r2SCAN+U run on (0001) molybdenum trifluoride surface (R-3c), outermost layer half a layer of F, subsurface Mo, from the bulk band edges finished: electron affinity = 3.54 eV
HSE06 run on YMgInTe3 (Cmcm), (010) surface, ending in In over 2 Te, from the bulk band edges finished: ionization energy = 4.66 eV
r2SCAN+rVV10 run on TiTe5 (Cmcm), (021) surface, ending in half a plane of Te over half a plane of Te and Te finished: surface energy = 0.24 J/m2
r2SCAN run on La2N2Se (C2/c), (31-1) surface, ending in N over La finished: outer atoms move out from slab middle (N) = -0.04 Å
r2SCAN+rVV10 run on AlS (C2/m) finished: calculated band gap = 2.09 eV
HSE06 run on Ba2Ru7O18 (P-1), (001) surface, ending in O over Ba, from the bulk band edges finished: ionization energy = 5.46 eV
r2SCAN+rVV10 with HSE06 band edges run on Tl3BSe3 (P21/m), N on Se's site, site 4f at 0.25 0.58 0.17, in the growth that favours it most finished: formation energy with Fermi level in mid gap = 3.71 eV
r2SCAN run on (011) CdPb6TeO10 surface (C2221), outermost layer 2 Pb (out of Pb2O2), subsurface 2 O (out of Pb2O2) and PbO finished: outer atoms move out from slab middle (Pb) = -0.10 Å
r2SCAN with HSE06 band edges run on Zn3SeS2 (Cc), antisite Se on the Zn sublattice, 4a site at x = 0.02, y = 0.41, z = 0.01, growth conditions giving the lowest defect formation energy finished: formation energy with Fermi level at valence band top (charge +2) = 1.04 eV, formation energy with Fermi level at valence band top (charge +1) = 1.33 eV, formation energy with Fermi level at valence band top (charge 0) = 2.23 eV, formation energy with Fermi level at valence band top (charge -1) = 4.23 eV, formation energy with Fermi level at valence band top (charge -2) = 6.52 eV
r2SCAN+rVV10 run on LiEuSb (Pnma), (101) surface, ending in Li over Sb finished: work function = 3.52 eV
r2SCAN run on (100) ZnHo2S4 surface (Pnma), outermost layer Ho, subsurface 2 S, from the bulk band edges (remark: 4f levels left out) finished: electron affinity = 4.01 eV
r2SCAN run on B2 CoGa (Pm-3m), (100) surface, ending in half a plane of Ga over Co finished: moment within spheres of topmost atoms (Co) = 0.87 μB